DFT results

Crystal	Case	Method	Remark	EA_adiab [eV]	First VDE of the corresponding monoanion [eV]
gaseous TiMeCl	name: chloro(methyl)titanium	PBE0-D3(BJ)//ωB97X-D3(BJ)	not checked against measurements; a ground state's spin is unsure	0.78	0.86